Calculated properties

| Crystal | System | Functional | Remark | ¹⁷O quadrupolar coupling constant C_Q [MHz] | Quadrupole asymmetry parameter η |
|---|---|---|---|---|---|
| amorphous InGaZnO4 (cooled at 270 K/ps) | O atom (bonded to 3 In at 2.11 to 2.15 Å), defect-free, quenched sample 1 | DFT-r2SCAN | such values missed their lab check; a learned potential made the glass; the sign means little, as η is near 1 | 4.59 | 0.94 |